Calculations on the gas-phase reaction SnMe3(nPr) → SnHMe3 + propene with ωB97M-V//PBE0-D3(BJ) (remark: not checked against measurements) yield a Δ‡H at 298 K (one step) of 312.2 kJ mol⁻¹, a Gibbs free energy of activation at 298 K and 1 bar (one step) of 314 kJ mol⁻¹, a Gibbs free energy of activation at 500 K and 1 bar (one step) of 314 kJ mol⁻¹ and a Gibbs free energy of activation at 700 K and 1 bar (one step) of 314 kJ mol⁻¹. Calculations on the gas-phase reaction SiCl3(NHiPr) → SiHCl3 + HN=CMe2 with ωB97M-V//PBE0-D3(BJ) (remark: not checked against measurements) yield a Δ‡H at 298 K (one step) of 278.8 kJ mol⁻¹, a Gibbs free energy of activation at 298 K and 1 bar (one step) of 282 kJ mol⁻¹, a Gibbs free energy of activation at 500 K and 1 bar (one step) of 284 kJ mol⁻¹ and a Gibbs free energy of activation at 700 K and 1 bar (one step) of 286 kJ mol⁻¹. With r2SCAN-D4//PBE0-D3(BJ), we obtain for the gas-phase reaction Sb(NEt2)3 + NH3 → Sb(NH2)(NEt2)2 + HNEt2 (remark: not checked against measurements; the barrier from the reactants' complex may be much higher) a Δ‡H (one step, 298 K, from separated reactants) of 59.1 kJ mol⁻¹. Calculations on the gas-phase reaction Mo(N(CH3)2)4 + SiH3OH → Mo(N(CH3)2)3(OSiH3) + HN(CH3)2 (second reactant: a molecular model of a lone silanol, in its smallest model; surface modeled: silica) with PW6B95-D3(BJ)//ωB97X-D3(BJ) (remark: not checked against measurements) yield a ΔH‡(298 K) relative to separated reactants on the singlet surface of -14.7 kJ mol⁻¹. With PBE0-D3(BJ), we obtain for the gas-phase reaction SiCl4 + H2S → SiCl3(SH) + HCl (remark: not checked against measurements; the barrier from the reactants' complex may be much higher) a Δ‡H (one step, 298 K, from separated reactants) of 137.9 kJ mol⁻¹ and an Eyring activation entropy of one step at 298 K and 1 bar, with separated reactants as reference of -134 J/(mol K). With ωB97M-V//PBE0-D3(BJ), we obtain for the gas-phase reaction BH2(tBu) → BH3 + Me2C=CH2 (remark: this method missed its lab check; the saddle lies below the separated products) a Δ‡H at 298 K (one step) of 71.5 kJ mol⁻¹, a Gibbs free energy of activation at 298 K and 1 bar (one step) of 76 kJ mol⁻¹, a Gibbs free energy of activation at 500 K and 1 bar (one step) of 79 kJ mol⁻¹ and a Gibbs free energy of activation at 700 K and 1 bar (one step) of 83 kJ mol⁻¹. With CCSD(T)//PBE0-D3(BJ), we obtain for the gas-phase reaction Zr(NHiPr)(NMe2)3 → ZrH(NMe2)3 + HN=CMe2 (remark: not checked against measurements; the saddle lies below the separated products) a Δ‡H at 298 K (one step) of 142.5 kJ mol⁻¹. With PBE0-D3(BJ), we obtain for the gas-phase reaction SiF3(NEt2) → SiF3(NHEt) + C2H4 (remark: not checked against measurements) a Δ‡H at 298 K (one step) of 301.3 kJ mol⁻¹ and a single-step entropy of activation, ΔS‡, at 298 K and 1 bar of 0 J/(mol K). With rev-vdW-DF2//PBE0-D3(BJ), we obtain for the gas-phase reaction SiF2(CH3)2 → SiF2CH2 + CH4 (remark: the same calculation in ωB97M-V missed its lab check on main-group barriers) a one-step enthalpy of activation, 298 K of 354.4 kJ mol⁻¹. With PBE0-D3(BJ)//ωB97X-D3(BJ), we obtain for the gas-phase reaction Ru(dmbd)(CO)2 + Si(OH)(NH2)3 → RuH(OSi(NH2)3)(dmbd)(CO)2 (second reactant: a molecular model of a silanol on nitride; surface modeled: silicon nitride; dmbd: 2,3-dimethylbutadiene) (remark: not checked against measurements; part of the path wasn't followed, so the barrier may be higher) a ΔH‡(298 K) relative to separated reactants on the singlet surface of 82.7 kJ mol⁻¹. With CCSD(T)//ωB97X-D3(BJ), we obtain for the gas-phase reaction Al(CH3)3 + cyclo[OSiH2OSiH2] → Al(OSiH2OSiH2CH3)(CH3)2 (second reactant: a molecular model of a siloxane ring of two Si; surface modeled: silica) (remark: not checked against measurements) a ΔH‡(298 K) relative to separated reactants on the singlet surface of -55.1 kJ mol⁻¹. Calculations on the gas-phase reaction Ge(iPr-amd)2 + H2O → Ge(OH)(iPr-amd) + HiPr-amd (iPr-amd: N,N'-diisopropylacetamidinato) with ωB97M-V//PBE0-D3(BJ) (remark: not checked against measurements; the reactants first form a complex; the barrier from the reactants' complex may be much higher) yield a Δ‡H (one step, 298 K, from separated reactants) of -2.1 kJ mol⁻¹, a Gibbs free energy of activation at 298 K and 1 bar (one step, relative to separated reactants) of 45 kJ mol⁻¹, a Gibbs free energy of activation at 500 K and 1 bar (one step, relative to separated reactants) of 77 kJ mol⁻¹ and a Gibbs free energy of activation at 700 K and 1 bar (one step, relative to separated reactants) of 109 kJ mol⁻¹. With r2SCAN-D4//PBE0-D3(BJ), we obtain for the gas-phase reaction SiH3(NMe2) + HF → SiH2F(NMe2) + H2 (remark: not checked against measurements; the barrier from the reactants' complex may be much higher) a Δ‡H (one step, 298 K, from separated reactants) of 81.7 kJ mol⁻¹. With ωB97M-V//ωB97X-D3(BJ), we obtain for the gas-phase abstraction reaction of RhCl₃ with CH₃ to give RhCl₂ and CH₃Cl (remark: this method missed its lab check on activation energies; a ground state's spin is unsure) an enthalpy of activation at 298 K relative to the separated reactants on the quartet path of -55.3 kJ mol⁻¹. Calculations on the gas-phase reaction CrCp2 + H2O → CrCp(OH) + CpH with ωB97M(2)//PBE0-D3(BJ) (remark: not checked against measurements; a ground state's spin is unsure; the products need a change of spin; the barrier from the reactants' complex may be much higher) yield a Δ‡H (one step, 298 K, from separated reactants) of 152.3 kJ mol⁻¹. With PBE0-D3(BJ), we obtain for the gas-phase reaction Y(OtBu)3 + NH3 → Y(NH2)(OtBu)2 + tBuOH (remark: not checked against measurements; the saddle lies below the separated products; the reactants first form a complex; the barrier from the reactants' complex may be much higher) a Δ‡H (one step, 298 K, from separated reactants) of -38.0 kJ mol⁻¹ and an Eyring activation entropy of one step at 298 K and 1 bar, with separated reactants as reference of -177 J/(mol K). Calculations on the gas-phase reaction Zn(C2H5)(hfac) → ZnH(hfac) + C2H4 (hfac: hexafluoroacetylacetonate) with r2SCAN-D4//PBE0-D3(BJ) (remark: the same calculation in ωB97M-V missed its lab check on main-group barriers) yield a one-step enthalpy of activation, 298 K of 180.7 kJ mol⁻¹. Calculations on the gas-phase reaction ZrBr4 + NH3 → ZrBr3(NH2) + HBr with PBE0-D3(BJ) (remark: not checked against measurements; the saddle lies below the separated products; the barrier from the reactants' complex may be much higher) yield a Δ‡H (one step, 298 K, from separated reactants) of 69.0 kJ mol⁻¹ and an Eyring activation entropy of one step at 298 K and 1 bar, with separated reactants as reference of -130 J/(mol K). Calculations on the gas-phase abstraction Co(acac)2 + H → Co(CH3C(O)CHC(CH2)O)(acac) + H2 (acac: acetylacetonate) with PW6B95-D3(BJ)//ωB97X-D3(BJ) (remark: the same calculation in ωB97M-V missed its lab check on activation energies) yield an activation enthalpy at 298 K (from separated reactants, quintet path) of 18.3 kJ/mol. Calculations on the gas-phase reaction ZrCp(OtBu)3 → ZrCp(OH)(OtBu)2 + Me2C=CH2 with ωB97M(2)//PBE0-D3(BJ) (remark: not checked against measurements) yield a Δ‡H at 298 K (one step) of 249.2 kJ mol⁻¹. Calculations on the gas-phase reaction MoHBr4 → MoBr3 + HBr with ωB97M(2)//PBE0-D3(BJ) (remark: not checked against measurements; the products need a change of spin) yield a Δ‡H at 298 K (one step) of 109.4 kJ mol⁻¹. Calculations on the gas-phase reaction MoHF5 → MoF4 + HF with CCSD(T)//PBE0-D3(BJ) (remark: not checked against measurements; the products need a change of spin) yield a Δ‡H at 298 K (one step) of 63.7 kJ mol⁻¹. With ωB97M(2)//PBE0-D3(BJ), we obtain for the gas-phase reaction AlMe2(OiPr) + HF → AlMeF(OiPr) + CH4 (remark: not checked against measurements; the reactants first form a complex; the barrier from the reactants' complex may be much higher) a Δ‡H (one step, 298 K, from separated reactants) of -14.6 kJ mol⁻¹. With ωB97M-V//ωB97X-D3(BJ), we obtain for the gas-phase reaction Ru(tmm)(CO)2 + Si(OH)(CH3)(OSiH3)2 → RuH(OSi(CH3)(OSiH3)2)(tmm)(CO)2 (second reactant: a molecular model of a silanol beside a methyl; surface modeled: a low-k organosilicate; tmm: trimethylenemethane) (remark: not checked against measurements) a TS enthalpy relative to isolated reactants (triplet surface, T = 298 K) of 236.8 kJ mol⁻¹.